Compound; Symmetry; System; Functional; Remark; Calculated bandgap energy [eV]; experiment
V2Nb3N5; No. 12; -; HSE06; not the ground state; 0.00; -
Cd2AsI; P-6m2; at 2 GPa; PBE; -; 0.00; -
ordered KTa0.5Nb0.5S3; No. 160; at 4 GPa; HSE06; -; 0.82; -
cubic TiBaO3; -; -0.75% biaxial strain in the (110) plane; HSE06; -; 3.02; unstrained TiBaO3 (Pm-3m): band gap = 3.41 eV (thermal gap from high-temperature equilibrium conductivity (above 600 C), conductivity minimum vs PO2)